DFT results

reaction Ti(C6H6)* → Ti(cyclo[CCHCHCHCHCH])* + H* on N/Ti-terminated TiN(100) / RPBE//rev-vdW-DF2 / activation barrier relative to the adsorbed reactant 1.75 eV
bond scission of adsorbed AlH2F that gives AlH2* and F* on rhodium (111) / rev-vdW-DF2 (remark: this method puts whole depositions too far uphill; a bond is so stretched that an adsorbate may be little more than its pieces) / reaction energy for separately adsorbed reactants and products 2.23 eV
gas-phase dissociative electron attachment e⁻ + SnMe2(tBu) → SnMe(tBu)⁻ + CH3 / B2GP-PLYP-D3(BJ)//ωB97X-D3(BJ) (remark: not checked against measurements) / Eth (thermochemical, 0 K) 0.77 eV
rutile-structured TiO2 with 2 aluminum substituted for titanium and 1 missing oxygen atom per 16 formula units, coherent (110) epitaxy on SnO2, most stable of the configurations tested, P1, ideal rutile setting with a ≤ b, single-domain state at 0 K, strain held fixed / LDA (remark: the same calculation in r2SCAN+rVV10 missed its lab check; the rutile cell can't hold a distortion that may lower it; for one orientation of the dopants; the cell is polar, so this may be a frozen ferroelectric's response; undoped rutile TiO2 comes out much too soft) / Tr(ε_static)/3 126 / static dielectric constant εs normal to the film plane 34.5 / static k-value in the a direction 49.5 / zero-frequency dielectric constant for E ∥ b 49.9 / static dielectric constant along c 278
H2O* → OH* + H* on Ru(10-15) precovered with 8.9 O/nm², slab area 1.35 × 10⁻¹⁴ cm² per cell / RPBE//rev-vdW-DF2 (remark: the layer rearranges into a higher form than its reference, and a lower one may exist; the search may have missed a lower arrangement of the layer) / activation barrier relative to the adsorbed reactant 1.60 eV / reverse barrier referenced to the products adsorbed separately 0.99 eV / apparent activation barrier, referenced to the gas-phase reactant 1.16 eV / transition-state energy relative to that on the clean surface, both referenced to the gas phase 0.87 eV
gas-phase reaction MoO2Br2 + Si(NH2)4 → MoO(NHSi(NH2)3)(OH)Br2, second reactant: a molecular model of an amino group; surface modeled: silicon nitride / ωB97X-V (remark: the new group bends back onto the metal, which a surface may not allow) / Hirshfeld atomic charge q(Mo) in the product 0.84 e
splitting of the germanium–hydrogen bond of Ge(SiH3)3–H (a cluster mimicking SiGe) by the OH⁻ anion in water, 3 more waters included explicitly, 1 mol dm⁻³ etchant, proceeds directly with no adduct / r2SCAN-D4/SMD//B3LYP-D4 (remark: this method missed its lab check) / ΔG of the reactant complex vs. separated reactants (25 °C) 34.3 kJ mol⁻¹ / Gibbs energy of the transition state relative to the separated reactants (2 Ge-O bonds form, Ge-H breaks and H transfer, 25 °C) 113.0 kJ/mol / Gibbs free energy of the product complex relative to the separated reactants at 25 °C 21.9 kJ mol⁻¹
reaction SnCl2(CO)(g) + e⁻ → SnCl(CO)(g) + Cl⁻(g) / CCSD(T)//ωB97X-D3(BJ) (remark: not checked against measurements) / Eth (thermochemical, 0 K) 0.40 eV
amorphous SiO2 with 4.1 OH per nm², HfCl4 adsorbed on a full inhibitor layer of butyl(dimethylamino)dimethylsilane (bound by SiMe2(nBu)(NMe2) + H* → SiC6H15* + C2H7N; 2.1 per nm²), 1.45 nm² cell / ωB97M-V//r2SCAN+rVV10 (remark: not checked against measurements; one patch of a glass that a learned potential made; the slab has a lower form) / molecular E_ads, negative for exothermic adsorption -0.96 eV
clean W(110), reaction Ru(tmm)(CO)3 → C7H5O3Ru* + H* (by C-H scission; Ru(tmm)(CO)3 = tricarbonyl(trimethylenemethane)ruthenium) at a full inhibitor layer of pyridine (bound by pyridine → C5H4N* + ½ H2; 4.7 per nm²), 1.48 nm² of surface per supercell / r2SCAN+rVV10 (remark: not checked against measurements; the inhibitors move aside, over an unknown barrier; the top may be a constrained point on the way into the layer) / ETS − E(separated reactants) 2.07 eV / TS energy on the inhibited surface relative to that on the uninhibited surface, each at its best site 7.85 eV
Si–Si bond cleavage in the silicon cluster model SiH(SiH3)2-SiH3 by OH⁻ in the presence of N(CH3)4⁺ in aqueous solution, 1 M pre-complexed etchant, +3 explicit H2O, associative route / ωB97M-V/C-PCM//B3LYP-D4 (remark: this method missed its lab check) / ΔG of the reactant complex vs. separated reactants (25 °C) 34.7 kJ mol⁻¹ / Gibbs free energy of the first transition state (Si-O bond formation) relative to the separated reactants at 25 °C 36.7 kJ mol⁻¹ / relative Gibbs energy of intermediate 1 (adduct, 25 °C, separated reactants = 0) 17.5 kJ mol⁻¹ / ΔG_TS2 (Si-Si breaking, T = 25 °C, relative to the free reactants) 37.6 kJ mol⁻¹ / G_rel of intermediate 2 after bond scission and attachment of a new group to the center (25 °C, reference: separated reactants) 34.3 kJ mol⁻¹ / Gibbs free energy of the product complex relative to the separated reactants at 25 °C -69.5 kJ mol⁻¹
clean Co(0001), O atom (bonded to H and C, and to Co of the surface) of intact adsorbed MeOH, θ = 1.19 nm⁻² / PBEsol ΔSCF on r2SCAN+rVV10 geometries (remark: not checked against measurements) / core-level O 1s binding-energy shift (relative to O bonded to H and C in gaseous MeOH, after adding the adsorbate-free surface's work function) -0.96 eV